Simulation summary

r2SCAN+rVV10 run on tristrontium aluminate (P21/c, monoclinic) finished: net magnetic moment μ = 0.00 Bohr magnetons per atom
r²SCAN run on InAu6Mg3 (P21/m, monoclinic) finished: net magnetic moment μ = 0.00 Bohr magnetons per atom
r2SCAN+rVV10 run on Y7In3N2 (Cmmm) finished: net magnetic moment μ = 0.00 Bohr magnetons per atom
PBEsol run on Ti4TaN4 (I4/m) finished: net magnetic moment μ = 0.00 Bohr magnetons per atom
r²SCAN run on CuSrN (Pnma, orthorhombic) finished: net magnetic moment μ = 0.00 Bohr magnetons per atom
r²SCAN run on half-Heusler BiMgLi finished: net magnetic moment μ = 0.00 Bohr magnetons per atom
r2SCAN+rVV10 run on Na3GeTe3 (C2/c, monoclinic) finished: net magnetic moment μ = 0.00 Bohr magnetons per atom
HSEsol run on Zn7MgO8 (Cm, monoclinic) finished: net magnetic moment μ = 0.00 Bohr magnetons per atom
r²SCAN run on magnesium tungstate (C2/m, monoclinic) finished: net magnetic moment μ = 0.00 Bohr magnetons per atom
HSE06 run on Au5GeO4 (P21/c) finished: net magnetic moment μ = 0.00 Bohr magnetons per atom
r²SCAN run on CoMg4Sc2 (I4/mmm, tetragonal) finished: net magnetic moment μ = 0.00 Bohr magnetons per atom
r²SCAN run on CaSrO2 (P4/mmm, tetragonal) finished: net magnetic moment μ = 0.00 Bohr magnetons per atom
r²SCAN run on BiAs3 (R-3m) finished: net magnetic moment μ = 0.00 Bohr magnetons per atom
PBEsol run on Al7Ti6 (R-3m, rhombohedral) finished: net magnetic moment μ = 0.00 Bohr magnetons per atom
PBEsol run on SnCu2Li (P63/mmc, hexagonal) finished: net magnetic moment μ = 0.00 Bohr magnetons per atom
HSE06+D3 run on BiGeTe3 (R-3, rhombohedral) finished: net magnetic moment μ = 0.00 Bohr magnetons per atom
r2SCAN+rVV10 run on Zr2HfN (P63/mmc, hexagonal) finished: net magnetic moment μ = 0.00 Bohr magnetons per atom
r²SCAN run on C15 Ni2Lu finished: net magnetic moment μ = 0.00 Bohr magnetons per atom
r²SCAN run on SnPtNd (Pnma, orthorhombic) (remark: 4f moments left out) finished: net magnetic moment μ = 0.00 Bohr magnetons per atom
r²SCAN run on Ni5Si (Cmmm, orthorhombic) finished: net magnetic moment μ = 0.31 Bohr magnetons per atom
r²SCAN run on Nb5Ge3B (P63/mcm, hexagonal) finished: net magnetic moment μ = 0.00 Bohr magnetons per atom
r2SCANh run on Sn16TeS31 (R3m, rhombohedral) finished: net magnetic moment μ = 0.00 Bohr magnetons per atom
HSE06 run on V8CdMg7O16 (P-1, triclinic) finished: net magnetic moment μ = 0.00 Bohr magnetons per atom
r²SCAN run on PtSi (P4/nmm) finished: net magnetic moment μ = 0.00 Bohr magnetons per atom